We ran DFT (LDA) on a (10-10)-oriented Sc3CoAl3Sn2 surface [P-62m] (film thickness 6.0 Å) (remark: doubtful: it includes the strain energy of another functional's geometry) and found that its surface energy is 1.31 J/m². We ran r2SCAN+D3(BJ)-ATM+SOC on Al2InGa3As2Sb4 [C2] (remark: doubtful: it includes the strain energy of another functional's geometry) and found that its energy of mixing from In3Ga3As2Sb4 and Al3Ga3As2Sb4 in the C222 structure is 7.059 meV/atom. When Cs4CuAg3O4 [Fmm2] is calculated with r2SCAN+D3(BJ), the energy of formation is -0.91 eV per atom. We ran DFT-r2SCAN on neutral H in an interstitial position (H_i) in Sc4O5 [I4/m] (supercell of 36 atoms) and found that its density of states within about 0.4 eV of the Fermi level is 0.292 states/eV per atom.